Simulation summary

PET-OMat-S (machine-learned potential) gives Hf3Mn5Zn2 (Amm2, No. 38) a lowest optical phonon at the zone centre (negative if imaginary) of 45.95 cm⁻¹.
r2SCAN meta-GGA gives Ag8In3Sn (R3m, No. 160) (+3% strain along [0001], no Poisson relaxation) a computed band gap of 0.0 eV.
GGA-PBEsol gives GaAl2P3 (Cc, No. 9) (uniaxial strain ∥ [100]: -1%) a volume of 20 Å³/atom.
r2SCAN meta-GGA predicts that Ca6MoWO12 (R-3, No. 148) (uniaxial strain ∥ [11-20]: +1%) has a volume of 14 Å³/atom.
MACE-MPA-0 (machine-learned potential) predicts that Ta4Co (I4/m, No. 87) (remark: without LO-TO splitting) has a highest zone-center phonon of 142 cm-1.
r2SCAN meta-GGA gives Ca2NiSi3 (P-62m, No. 189) a density of states within about 0.4 eV of the Fermi level of 0.320 states/eV per atom.
HSE06 hybrid DFT predicts that SnPt3S8 (C2/m, No. 12) (ε_biax = +1.2% in the (100) plane) has a computed band gap of 1.3 eV.
HSE06 hybrid DFT gives Ba2LaTaO6 (R-3) (-0.5% biaxial strain in the (11-20) plane) (remark: doubtful: the cells may differ in a second way, such as a distortion that only some of them made, so their differences needn't come from the stated change) a computed smallest direct gap of 5.225 eV, a hole mass (harmonic mean over directions) of 1.592 m_e, an energy relative to the unstrained cell of 0.260 meV/atom and a mean in-plane stress, positive in tension of -0.797 GPa.
GGA-PBEsol predicts that Ta2Mn3Au (P63/mmc, No. 194) has a lowest optical phonon at the zone centre (negative if imaginary) of 56.04 cm⁻¹.
r2SCAN+D3(BJ) predicts that C16H4F6P2Te2 (P-1, No. 2) has a hole mass (harmonic mean over directions) of 1.471 m_e.
MS-B86bl predicts that Hf3Co2Li3 (P-62m, No. 189) has a formation energy of 0.0 eV/atom.
PET-OMAD-S+D3(BJ) (machine-learned potential) gives Li2AlBSe4 (I-4) (remark: without LO-TO splitting) a highest zone-center phonon of 587 cm-1.
DFT-LDA predicts that C20H16Br2 (P-1) (+1.5% biaxial strain in the (001) plane) has a computed band gap of 3.3 eV.
SG4 gives Pb3HgSSe3 (Cm, No. 8) a formation energy of -0.4 eV/atom.
r2SCAN meta-GGA gives Ba2PtPdSi4 (Amm2) a density of 6.417 g/cm³, a mean distance to the nearest neighbour of 2.698 Å, a lattice constant a of 6.902 Å, a lattice constant b of 4.088 Å, a lattice constant c of 12.63 Å and a mean distance from the Si site to its 8 nearest neighbours of 2.806 Å.
PET-MAD-S 1.6 (machine-learned potential) gives Y2Pt (Pnma) (+1% biaxial strain in the (100) plane) a volume of 25 Å³/atom.
OFR2 gives Zr3TaGa2C2 (P-3m1, No. 164) a density of states within about 0.4 eV of the Fermi level of 0.344 states/eV per atom.
MACE-MPA-0 (machine-learned potential) predicts that ScU3Cu8Si8 (I4mm) (+1.5% biaxial strain in the (001) plane) has an energy relative to the unstrained cell of 2.693 meV/atom and a mean in-plane stress, positive in tension of 1.814 GPa.
optB88-vdW+SOC gives L21 MnCo2Al (ε_biax = +1.6% in the (110) plane) a density of states within about 0.2 eV of the Fermi level of 0.535 states/eV per atom, a largest spin moment on one atom of 2.612 μB and a largest orbital moment on one atom, in size of 0.017 μB.
GGA-PBEsol predicts that Sc6RuTe2 (P-62m, No. 189) (uniaxial strain ∥ [1-100]: -0.75%) has a volume of 21 Å³/atom.
vdW-DF2 predicts that Sr2CdGeN (P21/m, No. 11) (ε_biax = -1% in the (001) plane) has a density of states within about 0.2 eV of the Fermi level of 0.455 states/eV per atom.
DFT-LDA predicts that C6H2Br2N2O (P212121, No. 19) (remark: doubtful: it includes the strain energy of another functional's geometry) has a formation energy of 0.0 eV/atom.
HSE06 hybrid DFT gives MgHg2ZnTe4 (P-4m2, No. 115) (using the CdHg2ZnTe4 cell parameters) a bulk modulus of 39 GPa.
r2SCAN meta-GGA gives Sr4In6O12S (I-43m, No. 217) a density of 4.070 g/cm³, a mean distance to the nearest neighbour of 2.152 Å, a lattice constant a of 10.10 Å and a mean distance from the In site to its 4 nearest neighbours of 2.053 Å.